Q: What does HSE06 give for the F interstitial in α-beryllium oxide (remark: the guest may have taken a host atom's site; this charge state isn't settled)?
A: The nearest-neighbor F-Be distance (charge state +2) is 1.65 angstrom.